Simulation summary

Crystal & Symmetry & Method & ε$_{2}$ at 0.5 eV excluding the intraband (Drude) term & ε$_{2}$ at 0.75 eV excluding the intraband (Drude) term & ε$_{2}$ at 1 eV excluding the intraband (Drude) term & ε$_{2}$ at 1.25 eV excluding the intraband (Drude) term & ε$_{2}$ at 1.5 eV excluding the intraband (Drude) term & ε$_{2}$ at 2 eV excluding the intraband (Drude) term \\
\hline
hexagonal Ca$_{3}$Mg$_{5}$Ag & P$\bar{6}$2m, #189 & r2SCAN & 66 & 31 & 18 & 12 & 9.5 & 8.8 \\